DFT results

Compound  Space group  System  Theory  Remark  a_iso(²⁷Al) [MHz]  Axial part b of the aluminum-27 hyperfine interaction (A∥ = A_iso + 2b) [MHz]
alpha-alumina  R-3c  interstitial Rh, charge +2, spin 1/2, about Ci symmetry, nucleus: Al with 6 O at 1.81 to 2.08 Å, 2.86 Å from the atom with the most spin, mean of 2 alike  PBEsol on HSE06 geometries  the isotropic part lacks core polarization  -1.55  0.61